Computed values

We ran mBEEF on Pb5SSe3Te in Cm (remark: doubtful) and found that its conduction-band effective mass is 0.16 mₑ.
When TiRhAs in F-43m is calculated with DFT-LDA, the conduction-band effective mass is 0.60 mₑ.
We ran r²SCAN on AgAlSiTe3Se in P1 and found that its conduction-band effective mass is 0.55 mₑ.
When MgCdTe2 in I-42d is calculated with r²SCAN, the conduction-band effective mass is 0.16 mₑ.
We ran GGA-PBEsol on MgCd3Te3Se in R3m and found that its conduction-band effective mass is 0.09 mₑ.
When CsTl3K4S4 in Pm is calculated with r²SCAN, the conduction-band effective mass is 0.66 mₑ.
When ScInAl4N6 in Cm is calculated with GGA-PBEsol, the conduction-band effective mass is 0.29 mₑ.
When Ge2Mg2SeS2Te in Cm is calculated with mBJ, the conduction-band effective mass is 0.45 mₑ.